Q: What does r2SCAN on HSE06 geometries give for C replacing O adjacent to Ta replacing Zr in monoclinic zirconium dioxide (space group No. 14) (charge 0, spin 1/2, on the O site with 4 Zr at a mean 2.21 Å, about C1 symmetry, nucleus: Zr with 6 O at 2.04 to 2.31 Å and 1 C at 2.25 Å, 2.25 Å from the atom with the most spin) (remark: not checked against measurements; this charge is never the stable one)?
A: The ⁹¹Zr quadrupole coupling constant C_Q is -25.0 MHz.